Computed values

With Meep, on r2SCAN with the gap of HSE06, we obtain for ilmenite-type TlSbO₃ a metalens zone efficiency at 365 nm of 76.7 %.
With DFT (r2SCAN), we obtain for Y6FeSi2S14 (space group P3) (remark: the magnetic order is undecided) a site magnetic moment (max.) of 3.41 μ_B, a magnetisation μ_0M of 0.10 T and an energy by which FM order is favored over the best competing order of -1 meV per magnetic atom.
Calculations on rhombohedral RhBO₃ (space group #167) with hybrid DFT (HSE06) yield a theoretical band gap E_g of 3.17 eV.
Calculations on rhombohedral Ir₃Au₂ (space group #166) with DFT (r2SCAN) yield an average volume per atom of 15.4 Å³ per atom.
Calculations on the (113) surface of HfW7 (space group P4/mmm) with DFT (r2SCAN) yield a surface energy of 3.49 J/m².
With Boltzmann equation in r2SCAN, we obtain for tetragonal AgCuIn₁₀S₁₆ (space group #115) a fractional contribution of intermode tunnelling to κ_ph at T = 300 K from the phonon Boltzmann equation in r2SCAN of 9.67 %, a κ_L anisotropy (max/min) at 300 K from the r²SCAN phonon BTE of 1.03, a smallest principal value of the lattice thermal conductivity tensor at 300 K from the Boltzmann transport equation with r²SCAN of 2.47 W m⁻¹ K⁻¹, a mean relative phonon linewidth at 300 K (BTE, r2SCAN) of 2.81 % and an average lattice thermal conductivity at 300 K from the Boltzmann transport equation with r2SCAN of 2.51 W m⁻¹ K⁻¹.
Calculations on Fe23C6 (space group Fm-3m) with G0W0@PBEsol yield an inelastic lifetime τ of 2 eV electrons from PBEsol-based G0W0 of 2.8 fs, an electron inelastic mean free path at 2 eV (G0W0 on top of PBEsol) of 0.3 nm, an electron inelastic mean free path at 5 eV (G0W0 on top of PBEsol) of 0.3 nm, a τ_h at 2 eV (G₀W₀, PBEsol starting point) of 2.9 fs, a hole IMFP at 2 eV from PBEsol-based G0W0 of 0.2 nm and a λ_maj/λ_min for 2 eV electrons (G0W0/PBEsol) of 7.2.
Calculations on orthorhombic PbMg₂GeN₄ (space group #31) with DFT (r2SCAN) yield a modulus of elasticity in shear of 71 GPa and a Young's modulus E of 180 GPa.
With r2SCAN+rVV10, we obtain for trigonal zirconium disulfide(0001) (space group #164) a surface energy of 0.16 J/m².
Calculations on tetragonal CoPd₂ (space group #141) with DFT (r2SCAN) yield a formation energy from the elements of 0.02 eV atom⁻¹.
Calculations on trigonal SnB₂O₃F₂ (space group #157) with rev-vdW-DF2 yield a magnetic moment of 0.00 μB per atom.
Calculations on orthorhombic Sc₂TiO₅ (space group #63) with G0W0@r2SCAN yield a N_v*K* (electrons, G_0W_0) of 3.1, a G0W0 electron effective mass along the lightest direction of 2.00 m_e, an electron effective mass m* from one-shot GW along the axis of largest mass of 19.72 m_e, an assured electron Fermi-surface complexity factor N_v*K* at the G₀W₀ level of 2.7 and an assured m*_DOS,e (G₀W₀) of 7.22 m_e.